Task: estimate the TASK result for KTlIn2Cl4 (#10) (remark: doubtful).
Answer: CBM effective mass 0.44 mₑ

Task: estimate the r²SCAN result for LiAgTe (#67).
Answer: CBM effective mass 0.71 mₑ

Q: What does r²SCAN+D4 give for Sr2CaSbBr2Cl (#123)?
A: The CBM effective mass is 0.42 mₑ.

Q: What does HSE06 give for In3Ga5P2As6 (#160)?
A: The CBM effective mass is 0.06 mₑ.

Task: estimate the r²SCAN result for Li6YLuP4 (C2/m) (remark: doubtful).
Answer: CBM effective mass 0.33 mₑ

Q: What does AM05 give for La2YCuO6 (#10) (remark: doubtful)?
A: The CBM effective mass is 2.92 mₑ.

Q: What does r²SCAN+D3(BJ) give for Mg3PbSe4 (#121) (remark: doubtful)?
A: The CBM effective mass is 0.54 mₑ.

Task: estimate the LDA result for SrCu2O4 (I41/a) (remark: doubtful).
Answer: CBM effective mass 7.92 mₑ

Q: What does r²SCAN give for BaSrICl3 (#160) (remark: doubtful)?
A: The CBM effective mass is 0.38 mₑ.

Q: What does PBEsol give for Al5B2P2As5 (#160)?
A: The CBM effective mass is 0.26 mₑ.

Q: What does PBEsol give for ordered Cs0.5Rb0.5H (#160)?
A: The CBM effective mass is 0.43 mₑ.

Task: estimate the optB88-vdW result for SrAuSF (#129).
Answer: CBM effective mass 0.28 mₑ

Q: What does SOGGA give for AgPbP (R3m) (remark: doubtful: the gap is so narrow that the bands may be inverted)?
A: The CBM effective mass is 0.06 mₑ.

Q: What does LAK give for Rb2TeCl4I2 (I4/m)?
A: The CBM effective mass is 0.61 mₑ.

Q: What does WC give for scandium vanadate (#12) (remark: doubtful)?
A: The CBM effective mass is 1.58 mₑ.

Task: estimate the optB86b-vdW result for SrCaSb2O4Cl2 (#38).
Answer: CBM effective mass 0.72 mₑ

Task: estimate the HSE06 result for copper(I) nitrate (#167) (remark: doubtful).
Answer: CBM effective mass 3.95 mₑ

Task: estimate the LDA result for AgHSe (#39).
Answer: CBM effective mass 0.25 mₑ

Task: estimate the rMS-RPBEl result for Li2Ag2TiSe4 (#21).
Answer: CBM effective mass 1.52 mₑ

Task: estimate the LDA result for ordered Zn0.25Cd0.75P2 (#1).
Answer: CBM effective mass 0.47 mₑ

Q: What does r²SCAN give for Cd2Zn5Se7 (#160)?
A: The CBM effective mass is 0.12 mₑ.

Q: What does PBEsol+D3(BJ) give for KGaGeSe4 (I-4)?
A: The CBM effective mass is 0.64 mₑ.

Task: estimate the HSE06 result for AgAu3Br3I (#8).
Answer: CBM effective mass 0.69 mₑ

Task: estimate the rev-vdW-DF2 result for In2SeCl4 (#139) (remark: doubtful).
Answer: CBM effective mass 0.83 mₑ

Q: What does r²SCAN give for Ca3GeN3 (#148)?
A: The CBM effective mass is 0.87 mₑ.

Task: estimate the r²SCAN+D3(BJ)-ATM result for CsAgCdO2 (#12).
Answer: CBM effective mass 0.32 mₑ

Q: What does LDA give for CaAgSCl (#166)?
A: The CBM effective mass is 0.39 mₑ.

Task: estimate the r²SCAN result for CaZnSi2N4 (#82).
Answer: CBM effective mass 0.35 mₑ

Task: estimate the r²SCAN+D3(BJ)-ATM result for TiSe2I2 (C2/m) (remark: doubtful).
Answer: CBM effective mass 1.33 mₑ

Task: estimate the r²SCAN+D3(BJ) result for CaSc2SnO6 (#146).
Answer: CBM effective mass 0.59 mₑ

Task: estimate the PBEsol result for PdTl2Cl6 (Fm-3m).
Answer: CBM effective mass 0.56 mₑ

Q: What does r²SCAN give for Al2Ge2O7 (#12)?
A: The CBM effective mass is 0.36 mₑ.